DFT results

| Compound | Case | Theory | Remark | Oxygen-17 quadrupolar coupling C_Q [MHz] |
|---|---|---|---|---|
| amorphous InGaZnO₄ with a low mass density of 5.24 g cm⁻³ | O atom (bonded to 1 In, 1 Ga and 1 Zn; 3.44 Å from the defect) at an O vacancy holding one H (charge +1; as H on metal; the missing O was bonded to 2 Ga and 2 Zn; nearest metals Ga at 1.8 Å, Ga at 1.9 Å, Zn at 2.6 Å, Zn at 3.3 Å and Zn at 3.6 Å) | LAK on r²SCAN geometries | such values missed their lab check; a learned potential made the glass | 3.85 |
| amorphous In-Ga-Zn oxide (In:Ga:Zn = 4:2:3) | O atom (bonded to 2 In and 1 Ga at 1.88 to 2.22 Å), defect-free, quenched sample 5 | HSE06 on r²SCAN geometries | such values missed their lab check; a learned potential made the glass | 5.45 |